Formula, Case, Method, Remark, Result
gas-phase reaction SiMe(OMe)3 + HF → SiF(OMe)3 + CH4, -, ωB97M(2)//PBE0-D3(BJ), not checked against measurements; the barrier from the reactants' complex may be much higher, "HTS − ΣH(separated reactants) at 298 K, one step 139.5 kJ mol⁻¹"
gas-phase reaction PMe3 + H2O → PMe2(OH) + CH4, -, ωB97M(2)//PBE0-D3(BJ), not checked against measurements; the barrier from the reactants' complex may be much higher, "HTS − ΣH(separated reactants) at 298 K, one step 301.5 kJ mol⁻¹"
gas-phase reaction Hf(CH3)2Cp2 + Si(NH2)4 → Hf(NHSi(NH2)3)(CH3)Cp2 + CH4, second reactant: a molecular model of an amino group; surface modeled: silicon nitride, PW6B95-D3(BJ)//ωB97X-D3(BJ), not checked against measurements, 298 K activation enthalpy for the singlet channel measured from the separated-reactant asymptote 53.5 kJ mol⁻¹
gas-phase reaction Ni(acac)2 → Ni(acac)(CH3) + CH3C(O)CHCO, acac: acetylacetonate, ωB97M-V//PBE0-D3(BJ), "this method missed its lab check on main-group barriers; the saddle lies below the separated products; unsure, as CCSD(T) disagrees; spin-contaminated; a ground state's spin is unsure; a bond opens before this saddle, over an unknown barrier; the products need a change of spin", activation enthalpy of an individual reaction step at 298 K 213.8 kJ mol⁻¹
homogeneous gas reaction in which Rh(CH₂CHCH₂)₃ and SiH₂Cl₂ swap ligands to yield Rh(CH₂CHCH₂)₂Cl and SiH₂ClCH₂CHCH₂, -, PBE0-D3(BJ)//ωB97X-D3(BJ), "not checked against measurements; part of the path wasn't followed, so the barrier may be higher", 298 K activation enthalpy for the singlet channel measured from the separated-reactant asymptote 67.0 kJ mol⁻¹
gas-phase reaction cyclo[CHCHCHCHCHCHCHCH] → cyclo[CCHCHCCHCHCHCH] + H2, -, r²SCAN-D4//PBE0-D3(BJ), the same calculation in ωB97M-V missed its lab check on main-group barriers, activation enthalpy of an individual reaction step at 298 K 434.4 kJ mol⁻¹
the gas-phase reaction SiH3N(CH3)2 → SiHN(CH3)2 + H2, -, RPBE//PBE0-D3(BJ), the same calculation in ωB97M-V missed its lab check on main-group barriers, activation enthalpy of an individual reaction step at 298 K 224.2 kJ mol⁻¹
gas-phase reaction HfI4 + Si(CH3)(OSiH3)3 → Hf(CH3)I3 + SiI(OSiH3)3, second reactant: a molecular model of a methyl; surface modeled: a low-k organosilicate, r²SCAN-D4//ωB97X-D3(BJ), "not checked against measurements; another of the model's groups binds in the highest saddle, which may lie too low", 298 K activation enthalpy for the singlet channel measured from the separated-reactant asymptote 150.8 kJ mol⁻¹
gas-phase reaction CoCp(CO)2 + C6H5OH → Co(OC6H5)(CO)2 + CpH, "second reactant: a molecular model of a phenolic hydroxyl; surface modeled: an oxidised carbon mask, or a resist", PBE0-D3(BJ)//ωB97X-D3(BJ), "not checked against measurements; part of the path wasn't followed, so the barrier may be higher", 298 K activation enthalpy for the singlet channel measured from the separated-reactant asymptote 130.2 kJ mol⁻¹
gas-phase reaction TeH(vinyl) → TeH2 + C2H2, -, r²SCAN-D4//PBE0-D3(BJ), not checked against measurements, single-step barrier height in enthalpy at 298 K 237.0 kJ mol⁻¹
vapor-phase conversion of W(CO)₅ into WH(NH₂)(CO)₅ via NH₃ oxidative addition, -, CCSD(T)//ωB97X-D3(BJ), "the same calculation in ωB97M-V missed its lab check on activation energies; its basis overbinds saddles with such heavy atoms, so the barrier is probably too low", 298 K activation enthalpy for the singlet channel measured from the separated-reactant asymptote 72.5 kJ mol⁻¹
gas-phase addition pathway from MoOCl₄ + H₂O to Mo(OH)₂Cl₄, -, PBE0-D3(BJ)//ωB97X-D3(BJ), not checked against measurements, 298 K activation enthalpy for the singlet channel measured from the separated-reactant asymptote 108.9 kJ mol⁻¹
gas-phase conversion of BCl₃ to BCl₂I via protonolysis by HI with release of HCl, -, ωB97M-V//ωB97X-D3(BJ), this method missed its lab check on activation energies, 298 K activation enthalpy for the singlet channel measured from the separated-reactant asymptote 108.7 kJ mol⁻¹
the gas-phase protolysis Pt(MeCp)(CH3)3 + HCOOH → Pt(HCOO)(CH3)3 + MeCpH, MeCpH: 1-methylcyclopentadiene, PBE0-D3(BJ)//ωB97X-D3(BJ), the same calculation in ωB97M-V missed its lab check on activation energies, 298 K activation enthalpy for the singlet channel measured from the separated-reactant asymptote 58.4 kJ mol⁻¹
gas-phase reaction Ru(EtCp)Me(CO)2 + NH3 → Ru(EtCp)(NH2)(CO)2 + CH4, -, PBE0-D3(BJ), not checked against measurements; the barrier from the reactants' complex may be much higher, "HTS − ΣH(separated reactants) at 298 K, one step 219.6 kJ mol⁻¹; ΔS‡ (298 K, 1 bar), one step, relative to separated reactants -141 J/(mol K)"
gas-phase reaction Ru(EtCp)(dmpd) + H2 → Ru(EtCp)H + Hdmpd, "dmpd: 2,4-dimethylpentadienyl", ωB97M-V//PBE0-D3(BJ), not checked against measurements; the saddle lies below the separated products; oxidative addition wasn't searched, "HTS − ΣH(separated reactants) at 298 K, one step 192.5 kJ mol⁻¹; GTS − ΣG(separated reactants) at 298 K and 1 bar, one step 226 kJ mol⁻¹; GTS − ΣG(separated reactants) at 500 K and 1 bar, one step 250 kJ mol⁻¹; GTS − ΣG(separated reactants) at 700 K and 1 bar, one step 275 kJ mol⁻¹"